{"formula": "PbHfS3", "sg": "No. 63", "case": "(001) facet", "xc": "r2SCAN+rVV10", "surface energy per unit area [J/m²]": 0.58}
{"formula": "Au6SnGe3Si6P12", "sg": "No. 160", "case": "(01-12) facet", "xc": "r2SCAN", "remark": "may be polar", "surface energy per unit area [J/m²]": 0.89}
{"formula": "Cs4Zn2PbSn", "sg": "No. 59", "case": "(301) facet", "xc": "r2SCAN", "surface energy per unit area [J/m²]": 0.28}
{"formula": "Ta9VO25", "sg": "No. 82", "case": "(101) facet", "xc": "r2SCAN", "surface energy per unit area [J/m²]": 1.02}